First-principles data

| formula | case | functional | remark | result |
|---|---|---|---|---|
| amorphous 10:1:1 indium-gallium-zinc oxide | nearest metal to an H on metal at an O vacancy holding one H (charge +1) | LAK on r2SCAN geometries | such values missed their lab check; a learned potential made the glass; some sites aren't minima in HSE06 | mean absolute ⁷¹Ga quadrupolar coupling constant C_Q over 6 sites where that atom is Ga 12.4 MHz; minimum absolute ⁷¹Ga quadrupolar coupling constant C_Q among 6 sites where that atom is Ga 6.7 MHz; ⁷¹Ga nuclear quadrupole coupling constant C_Q (largest absolute value, 6 sites with Ga in that position) 18.6 MHz; 1σ spread in the absolute ⁷¹Ga quadrupole coupling constant C_Q across 6 sites where the atom is Ga 5.0 MHz |
| gallium zinc oxide (amorphous, 1 Ga per 5 Zn) | metal atom (of those within 4 Å) whose 1s level changes most at an O vacancy (charge +2) | r2SCAN | such values missed their lab check; a learned potential made the glass; some sites include a lasting rearrangement of the glass | mean absolute ⁷¹Ga quadrupolar coupling constant C_Q over 4 sites where that atom is Ga 52.9 MHz; minimum absolute ⁷¹Ga quadrupolar coupling constant C_Q among 4 sites where that atom is Ga 23.7 MHz; ⁷¹Ga nuclear quadrupole coupling constant C_Q (largest absolute value, 4 sites with Ga in that position) 64.9 MHz; 1σ spread in the absolute ⁷¹Ga quadrupole coupling constant C_Q across 4 sites where the atom is Ga 19.6 MHz |
| amorphous 2:1:1 indium-gallium-zinc oxide | metal with a share of the trapped electrons at an O vacancy (charge 0) | r2SCAN | such values missed their lab check; a learned potential made the glass; some sites may ionize in a larger cell | ⁷¹Ga nuclear quadrupole coupling constant C_Q (largest absolute value, 21 sites with Ga in that position) 31.3 MHz; 1σ spread in the absolute ⁷¹Ga quadrupole coupling constant C_Q across 21 sites where the atom is Ga 5.2 MHz; mean absolute ⁷¹Ga quadrupolar coupling constant C_Q for the 18 GaO_3 sites 19.9 MHz; mean absolute ⁷¹Ga quadrupolar coupling constant C_Q for the 3 GaO_4 sites 16.3 MHz |